Computed values

According to DFT-PBEsol, rutile-phase TiO$_{2}$ containing 2 Ga in place of Ti and 1 vacant O site per 8 formula units (lowest-energy configuration found, (110) film under +2% biaxial strain, space group P1, ideal rutile axes with a ≤ b, single domain, constant strain, 0 K) (remark: the same calculation in r2SCAN+rVV10 missed its lab check; for one orientation of the dopants; the cell is polar, so this may be a frozen ferroelectric's response; undoped rutile TiO2 comes out much too soft) has an out-of-plane differential permittivity averaged over fields from −1 to +1 MV/cm of 57.9, an out-of-plane induced polarization at 1 MV/cm (stiffer sense) of 4.94 μC/cm² and an ESD (1 MV/cm, field normal to film, stiffer sense) of 2.42 J/cm³.

According to DFT (LDA), rutile TiO2 with 2 Bi for Ti and 1 O vacancy in 12 formula units (lowest arrangement found, stress-free, space group P1, the ideal rutile cell's axes a ≤ b, single domain at 0 K and fixed strain) (remark: the same calculation in r2SCAN+rVV10 missed its lab check; the rutile cell is partly reconstructed; the rutile cell can't hold a distortion that may lower it; functionals disagree on whether it's polar; the cell is polar, so this may be a frozen ferroelectric's response; undoped rutile TiO2 comes out much too soft) has a b-axis large-signal dielectric constant κ for a ±1 MV/cm field swing of 53.5, an induced polarisation along the b axis at 1 MV/cm, in the stiffer sense of 4.50 μC/cm², a stored energy density at 1 MV/cm along the b axis for the stiffer field polarity of 2.23 J/cm³, an induced dipole moment per unit volume at 1 MV/cm along the dielectrically softer sense of b of 4.80 μC/cm² and an energy-storage density W at E = 1 MV/cm (E ∥ b, softer polarity) of 2.44 J/cm³.

At the r2SCAN+rVV10 with PBEsol's Born charges and ε∞ level, anatase TiO2 with 2 Al for Ti and 2 Ta for Ti in 8 formula units (lowest arrangement found, stress-free, space group C222, the ideal anatase cell's axes a ≤ b, single domain at 0 K and fixed strain) (remark: this method missed its lab check) shows a b-axis large-signal dielectric constant κ for a ±1 MV/cm field swing of 30.4, a change in polarization along b on applying 1 MV/cm of 2.61 μC/cm² and a volumetric capacitive energy density at 1 MV cm⁻¹ along b of 1.29 J/cm³.

At the r2SCAN+rVV10 with PBEsol's Born charges and ε∞ level, rs-MgO (16-f.u. supercell, 2 Mg replaced with Be) (one quasi-random cell, (111) film at -1% biaxial strain, space group P1, pseudocubic axes a ≤ b ≤ c, single domain at 0 K and fixed strain) (remark: not checked against measurements; r2SCAN+rVV10 misses the rise in permittivity seen in real (Be,Mg)O films) shows an out-of-plane differential permittivity averaged over fields from −1 to +1 MV/cm of 9.30, a change in out-of-plane polarization from 0 to 1 MV/cm of 0.74 μC/cm² and a dielectric energy storage density under a field of 1 MV/cm perpendicular to the film of 0.37 J/cm³.

According to DFT-PBEsol, perovskite NdAlO3 (stress-free, space group Pnma, pseudocubic axes a ≤ b ≤ c, single domain at 0 K and fixed strain) (remark: not checked against measurements; functionals give different space groups) has a ΔD/(ε$_{0}$ ΔE) along c between E = ±1 MV/cm of 23.0, an induced dipole moment per unit volume along c in a 1 MV/cm field of 1.95 μC/cm² and a stored energy density at 1 MV/cm along the c axis of 0.97 J/cm³.

At the r2SCAN+rVV10 with PBEsol's Born charges and ε∞ level, perovskite BaTiO$_{3}$ with 1 Sc and 1 Ta both substituting for Ti per 8 formula units (lowest-energy config. found, zero-stress cell, s.g. Cm, pc axes a ≤ b ≤ c, monodomain, const. strain, 0 K) (remark: this method missed its lab check; seems to include a switch that may be irreversible; the cell is polar, so this may be a frozen ferroelectric's response) shows a b-axis large-signal dielectric constant κ for a ±1 MV/cm field swing of 119, an induced polarisation along the b axis at 1 MV/cm, in the stiffer sense of 4.71 μC/cm², a stored energy density at 1 MV/cm along the b axis for the stiffer field polarity of 2.22 J/cm³, an induced dipole moment per unit volume at 1 MV/cm along the dielectrically softer sense of b of 16.20 μC/cm² and an energy-storage density W at E = 1 MV/cm (E ∥ b, softer polarity) of 5.26 J/cm³.

At the DFT (LDA) level, Ruddlesden-Popper Ba3Hf2O7 (stress-free, space group I4/mmm, the ideal Ruddlesden-Popper cell's axes a ≤ b, single domain at 0 K and fixed strain) (remark: not checked against measurements) shows a b-axis large-signal dielectric constant κ for a ±1 MV/cm field swing of 39.7, a change in polarization along b on applying 1 MV/cm of 3.43 μC/cm² and a volumetric capacitive energy density at 1 MV cm⁻¹ along b of 1.71 J/cm³.

According to r2SCAN+rVV10 with PBEsol's Born charges and ε∞, r-TiO$_{2}$ (rutile phase) (film orientation: (001), strain: 50% of full match to MoO$_{2}$, space group: I$\bar{4}$, axes: ideal rutile cell with a ≤ b, single domain, temperature: 0 K, fixed strain) (remark: this method missed its lab check; undoped rutile TiO2 comes out much too soft) has an out-of-plane differential permittivity averaged over fields from −1 to +1 MV/cm of 222, a change in out-of-plane polarization from 0 to 1 MV/cm of 19.54 μC/cm² and a dielectric energy storage density under a field of 1 MV/cm perpendicular to the film of 10.12 J/cm³.

According to DFT (LDA), rutile TiO2 with 1 Si for Ti in 8 formula units ((101) film clamped to the lattice of RuO2, space group P-1, the ideal rutile cell's axes, single domain at 0 K and fixed strain) (remark: the same calculation in r2SCAN+rVV10 missed its lab check; undoped rutile TiO2 comes out much too soft) has an out-of-plane differential permittivity averaged over fields from −1 to +1 MV/cm of 105, a change in out-of-plane polarization from 0 to 1 MV/cm of 9.23 μC/cm² and a dielectric energy storage density under a field of 1 MV/cm perpendicular to the film of 4.51 J/cm³.

At the DFT-PBEsol level, rutile TiO2 with 1 Al for Ti and 1 F for O in 8 formula units (lowest arrangement found, (101) film clamped to the lattice of IrO2, space group P1, the ideal rutile cell's axes, single domain at 0 K and fixed strain) (remark: the same calculation in r2SCAN+rVV10 missed its lab check; for one orientation of the dopants; undoped rutile TiO2 comes out much too soft) shows an out-of-plane differential permittivity averaged over fields from −1 to +1 MV/cm of 115, an out-of-plane induced polarization at 1 MV/cm (stiffer sense) of 9.99 μC/cm² and an ESD (1 MV/cm, field normal to film, stiffer sense) of 4.77 J/cm³.

At the DFT-PBEsol level, rutile TiO2 with 2 Sc for Ti and 1 O vacancy in 12 formula units (lowest arrangement found, stress-free, space group Pm, the ideal rutile cell's axes a ≤ b, single domain at 0 K and fixed strain) (remark: the same calculation in r2SCAN+rVV10 missed its lab check; the rutile cell can't hold a distortion that may lower it; seems to include a switch that may be irreversible; the cell is polar, so this may be a frozen ferroelectric's response; undoped rutile TiO2 comes out much too soft) shows a ΔD/(ε$_{0}$ ΔE) along c between E = ±1 MV/cm of 164, an induced dipole moment per unit volume at 1 MV/cm along +c or −c, whichever is dielectrically stiffer of 5.79 μC/cm², a stored energy density at 1 MV/cm along c (stiffer field polarity) of 2.79 J/cm³, a ΔP$_{c}$ at 1 MV/cm (E ∥ c, softer sense) of 23.06 μC/cm² and a dielectric energy storage density at 1 MV/cm along the more polarizable of the +c and −c directions of 8.21 J/cm³.

At the DFT-PBEsol level, an anatase TiO$_{2}$ supercell of 16 formula units with 2 Ti replaced by Lu and 1 O vacancy (most stable ordering identified (P1), optimized at zero stress, undistorted anatase axes labeled so that a ≤ b, single-domain state at 0 K and fixed strain) (remark: the same calculation in r2SCAN+rVV10 missed its lab check; functionals disagree on whether it's polar; seems to include a switch that may be irreversible; the cell is polar, so this may be a frozen ferroelectric's response) shows a relative permittivity ε$_{r}$ in the a direction from the D–E chord between ±1 MV/cm of 72.7, an induced polarization P$_{ind}$ (1 MV/cm, E ∥ a, stiffer sense) of 4.65 μC/cm², an energy-storage density W at E = 1 MV/cm (E ∥ a, stiffer sense) of 2.19 J/cm³, an induced dipole moment per unit volume along a at 1 MV/cm (softer bias polarity) of 8.05 μC/cm² and a W$_{st}$ (1 MV/cm, E ∥ a, softer sense) of 2.30 J/cm³.